r2SCAN+U predicts that Li4NiSi2O7 (No. 9) has a ΔEf of -2.55 eV atom⁻¹.
HSE gives BiScO4 (No. 109) a ΔEf of -1.96 eV atom⁻¹.